DFT results

- bare W(110), acetylacetone (enol) adsorbed, 1.13 nm² cell: rev-vdW-DF2//r²SCAN+rVV10 (remark: this method missed its lab check on desorption) molecular adsorption energy (negative if bound) -2.61 eV
- amorphous Al2O3 with 7.2 F per nm², MoO2Cl2 adsorbed on a full inhibitor layer of aniline (bound by aniline → aniline*; 0.9 per nm²), 1.11 nm² cell: ωB97M-V//r²SCAN+rVV10 (remark: not checked against measurements; includes a rearrangement of the surface; one patch of a glass that a learned potential made; the slab has a lower form) molecular adsorption energy (negative if bound) -0.95 eV